formula & space group & theory & result \\
\hline
CuRhS2 & R-3m & HSE06 + SOC & undoped Seebeck coefficient (a, 900 K) -664 μV/K; undoped Seebeck coefficient (c, 900 K) -388 μV/K \\
Bi4In2S9 & P-3c1 & HSE06 + SOC & undoped Seebeck coefficient (600 K) -194 μV/K; undoped Seebeck coefficient (900 K) -119 μV/K \\
B2Ir3Tb & #191 & HSE & undoped Seebeck coefficient (a, 300 K) -4 μV/K; undoped Seebeck coefficient (a, 600 K) -8 μV/K; undoped Seebeck coefficient (a, 900 K) -12 μV/K; undoped Seebeck coefficient (c, 300 K) -6 μV/K; undoped Seebeck coefficient (c, 600 K) -11 μV/K; undoped Seebeck coefficient (c, 900 K) -16 μV/K \\
Ba3P4Si2 & #15 & HSE06 + SOC & undoped Seebeck coefficient (best conducting, 600 K) -838 μV/K; undoped Seebeck coefficient (best conducting, 900 K) -608 μV/K; undoped Seebeck coefficient (second, 600 K) -483 μV/K; undoped Seebeck coefficient (second, 900 K) -395 μV/K; undoped Seebeck coefficient (third, 600 K) -1 μV/K; undoped Seebeck coefficient (third, 900 K) -184 μV/K \\